Computed values

Within r2SCAN, Sn substituting for Ni at the Σ5 (310)[001] symmetric tilt grain boundary in CsCl-type NiAl (substituting for Ni 2.0 Å from the boundary plane, one solute atom per 0.78 nm²) (remark: not checked against measurements) is found to have a segregation energy from a substitutional site in bulk NiAl (negative if bound) of -0.70 eV.